Task: estimate the r2SCAN+rVV10 result for a (001) superlattice of perovskite SrTiO3 and SrSnO3 (1 and 1 cation planes in turn, stress-free) (remark: not checked against measurements).
Answer: ΔE vs. 0.5 SrTiO₃ (perovskite) + 0.5 SrSnO₃ (perovskite) 27.9 meV per formula unit

Task: estimate the r2SCAN-D4//ωB97X-D3(BJ) result for the gas-phase dissociative electron attachment e⁻ + Zr(NHMe)4 → Zr(NHMe)3⁻ + NHMe (remark: not checked against measurements).
Answer: reaction threshold energy from thermochemistry at 0 K 3.63 eV

Task: estimate the HSE06 on r2SCAN geometries result for an In atom (bonded to 5 O; 3.40 Å from the defect) at an O vacancy holding one H (charge +1; as H on metal; the missing O was bonded to 1 In and 2 Ga; nearest metals Ga at 1.8 Å, Ga at 2.2 Å, In at 2.3 Å, In at 3.2 Å and Ga at 3.2 Å) in amorphous oxide of In and Ga in the atomic ratio 3:1 (remark: such values missed their lab check, which had only other elements; a learned potential made the glass).
Answer: C_Q (e²qQ/h) of ¹¹⁵In 238 MHz

Task: estimate the HSE06 on r2SCAN geometries result for an O atom (bonded to 1 Ga and 2 Zn; 3.25 Å from the defect) at an O vacancy (charge +2; the missing O was bonded to 1 In, 1 Ga and 1 Zn; nearest metals In at 2.2 Å, Ga at 2.4 Å, Zn at 2.7 Å, Zn at 2.8 Å and In at 3.2 Å) in InGaZnO₄ (amorphous) (remark: such values missed their lab check; a learned potential made the glass).
Answer: ¹⁷O QCC (C_Q) 4.54 MHz

Task: estimate the transition-state theory on PBE0-D3(BJ) on r2SCAN+rVV10 geometries result for one NH3 molecule in non-crystalline SiCN hydrogenated to 21 at.% H (cell formula Si₄₆N₃₂C₂₆H₂₈) (remark: not checked against measurements; the glass is a bond-switching model; may hold only below about 10^0 Pa; for the intact gas, which may also react with the glass; uncertain by an order of magnitude or more; a real film may be far more permeable; in some cells one of the path's saddles is unconfirmed, so the barrier may be too low, or a lower path may be missing, or counted from a lower form of the glass).
Answer: log₁₀[P/(mol m⁻¹ s⁻¹ Pa⁻¹)] for the dilute gas at 25 °C, 5-cell median -46.9

Q: What does transition-state theory on RPBE//r2SCAN+rVV10 give for the etch step (*Ge)2Ge(OH)2 + H2O(g) + H2O(g) → (*Ge)Ge(OH)3 + *GeH + H2O(g) (H2O breaking the Ge-Ge back bond, with a second H2O as the proton's relay; once the site has reacted with 1 H2O) on Si0.5Ge0.5(100)-(2×1), with one H on each dimer atom (1.22 nm² cell) (remark: r2SCAN+rVV10 missed its lab check on barriers; a lower path may exist; one random arrangement of the alloy)?
A: The log10 of the first-order rate constant in s⁻¹ for reaction of the adsorbed reactant at 25 °C is -24.0 and the log10 of the first-order rate constant in s⁻¹ for reaction of the adsorbed reactant at 250 °C is -8.5.

Task: estimate the transition-state theory on optB88-vdW//r2SCAN+rVV10 result for the reaction C-H* + RuO4 → C-(RuO4·H)* at a full inhibitor layer of bis(dimethylamino)dimethylsilane (bound by SiMe2(NMe2)2 + H* → SiC4H12N* + C2H7N; 0.7 per nm²) on methyl-functionalized amorphous SiO₂ (model of SiOCH) with 2.8 Si-CH₃/nm² and 1.4 OH/nm² (1.45 nm² supercell, gas pressure 10 Pa) (remark: not checked against measurements; one patch of a glass that a learned potential made; the slab may have a lower form; with estimated vibrations).
Answer: lg(r_net / s⁻¹) per site, competing pathways excluded, T = 150 °C -8.8, lg(r_net / s⁻¹) per site, competing pathways excluded, T = 250 °C -7.2 and lg(r_net / s⁻¹) per site, competing pathways excluded, T = 350 °C -7.5

Task: estimate the DFT (r2SCAN) result for an O atom (bonded to 2 Ga and 1 Zn; 3.06 Å from the defect) at an O vacancy holding one H (charge -1; as H on metal; the missing O was bonded to 1 In, 2 Ga and 1 Zn; nearest metals Zn at 1.5 Å, Ga at 1.8 Å, Ga at 2.1 Å, Zn at 2.6 Å and In at 3.6 Å) in amorphous InGaZnO_x (In/Ga/Zn molar ratio 2/3/1) (remark: such values missed their lab check; a learned potential made the glass; metals trap two of the electrons, and in HSE06 such forms are almost never as stable as charge +1).
Answer: ¹⁷O QCC (C_Q) 5.10 MHz and ηQ 0.38

Q: What does DFT (r2SCAN) give for diffusion of the Al self-interstitial along the coincidence interface of Al-terminated θ-CuAl2(001) with O-terminated α-quartz SiO2(0001) (commensurate 3:5 interface supercell, rotated 15°, SiO₂ strained 3.5%/-0.4%) (remark: this method missed its lab check; an idealized interface; may depend on the cell's width)?
A: The migration activation energy Ea,m parallel to [010] is 0.98 eV and the migration activation energy Ea,m parallel to [1̄00] is 0.98 eV.

Task: estimate the transition-state theory on rev-vdW-DF2//r2SCAN+rVV10 result for tetrakis(tert-butoxo)hafnium adsorbed on amorphous WO3 with 4.1 OH per nm² (a model of tungsten's native oxide) (1.46 nm² cell) (remark: not checked against measurements; one patch of a glass that a learned potential made).
Answer: activation energy for molecular desorption from the Arrhenius equation at 250 °C 1.12 eV, 150 °C rate constant for desorption as the intact molecule, as log10(k/s⁻¹) 7.5, 250 °C rate constant for desorption as the intact molecule, as log10(k/s⁻¹) 10.1, 350 °C rate constant for desorption as the intact molecule, as log10(k/s⁻¹) 11.8 and 450 °C rate constant for desorption as the intact molecule, as log10(k/s⁻¹) 13.0

Task: estimate the DFT (r2SCAN) result for the nitrogen vacancy (VN) in beta-silicon nitride (N site with Si coordination number 3 and average bond distance 1.73 Å, supercell moment 0 μB for charge +1, 1 μB for charge 0) (remark: such values missed their lab check).
Answer: E_rel (q = +1, from the q = 0 geometry) 0.98 eV, HR factor, q = +1, starting at the q = 0 geometry 24, effective phonon energy at charge +1, +1/0 configuration coordinate 34 meV, E_rel (q = 0, from the q = +1 geometry) 1.09 eV, HR factor, q = 0, starting at the q = +1 geometry 23 and effective phonon energy at charge 0, +1/0 configuration coordinate 41 meV

Task: estimate the r2SCAN+rVV10 result for HNMe2 adsorbed on Ge(100)-(2×1), with one Cl on each dimer atom (molecularly adsorbed at 0.78 per nm²).
Answer: Bader charge on the adsorbate (net, positive for electron loss) 0.22 e and vacuum level shift upon adsorption -0.90 eV

Q: What does harmonic transition-state theory on RPBE//rev-vdW-DF2 give for the elementary step C₂H₅* → CH₃CH* + H* on the Si-terminated (011) surface of PtSi (axes b < a < c)?
A: The log10 k_fwd (s⁻¹) at 200 °C is -7.1, the log10 k_fwd (s⁻¹) at 300 °C is -3.6, the log10 k_fwd (s⁻¹) at 400 °C is -1.2 and the base-10 logarithm of the per-site reverse rate constant in s⁻¹ at 300 °C and unit coverages is 3.9.

Q: What does PBE0-D3(BJ) give for the gas-phase reaction Al(MeCp)(CH3)2 → Al(MeCp)(CH3) + CH3 (remark: not checked against measurements)?
A: The ΔrH(298 K) is 310.2 kJ/mol and the molar reaction entropy at 298 K, 1 bar is 166 J/(mol K).

Task: estimate the r2SCAN+rVV10 result for single Ti atom on free-standing ML 1H-MoS₂ with a pair of nearest-neighbour vacant S columns (TS for passing through the sheet).
Answer: energy required to deform the sheet 3.61 eV

Task: estimate the r2SCAN+rVV10 result for a freestanding (110)-oriented tetragonal ZrO₂ (P42/nmc) thin film with a thickness of 5 cation layers (indexed with a = 3.6 Å, b = 3.6 Å, c = 5.2 Å, no adsorbates, symmetry imposed) (remark: not checked against measurements; keeps its phase only while its symmetry is held; the k-mesh can miss a band edge).
Answer: EA (bulk band edge, mean of both faces) 3.51 eV